When the gas-phase ion-pair formation e⁻ + APTES → Si(OEt)3⁻ + NH2CH2CH2CH2⁺ (rearranged) + e⁻ (parent molecule: (3-aminopropyl)triethoxysilane) is calculated with B2GP-PLYP-D3(BJ)//ωB97X-D3(BJ) (remark: not checked against measurements), the thermochemical threshold at 0 K is 8.41 eV.

When the gas-phase dissociative ionization e⁻ + TeMe(SH) → TeMe + SH⁺ + 2 e⁻ is calculated with B2GP-PLYP-D3(BJ)//ωB97X-D3(BJ) (remark: not checked against measurements), the thermochemical threshold at 0 K is 12.45 eV.